Simulation summary

amorphous In-Ga-Zn oxide (In:Ga:Zn = 1:4:1), O atom (bonded to 3 Ga; 3.46 Å from the defect) at an O vacancy holding one H (charge +1; as H on metal; the missing O was bonded to 2 Ga and 1 Zn; nearest metals Ga at 1.7 Å, Ga at 2.2 Å, Zn at 2.7 Å, Ga at 2.9 Å and Ga at 3.5 Å) by r2SCAN meta-GGA (remark: not checked against measurements; a learned potential made the glass; without the cell's charged background, about 0.2 eV higher per unit of positive charge; with the core hole its sign may differ) => initial-state O 1s binding-energy shift (relative to its element's mean in the defect-free film) 0.59 eV, initial-state O 1s binding-energy shift (relative to the same atom without the defect) 0.13 eV
near-interface V_Ga, fully strained (pseudomorphic) Al0.5Ga0.5N on GaN(0001), 3.5 Å into the Al0.5Ga0.5N from interface 2, the N face, (000-1), of GaN against Al0.5Ga0.5N, at a site bonded to 4 N, Fermi level at the VBM of GaN, against α-Ga by HSE06 hybrid DFT (remark: one site in one model; a hybrid's energy for a metal is a doubtful reference; not checked against measurements) => formation energy (charge 0) 7.83 eV, formation energy (charge -1) 9.06 eV, formation energy (charge -2) 10.72 eV, formation energy (charge -3) 12.74 eV